Simulation summary

| crystal | symmetry | method | remark | excess enthalpy over a mechanical mixture of Imm2 MgCdZnS3 and Imm2 MgCdZnSe3 [meV/atom] |
|---|---|---|---|---|
| Mg2Cd2Zn2Se5S | C2 | r2SCAN meta-GGA | doubtful: it includes the strain energy of another functional's geometry | -0.029 |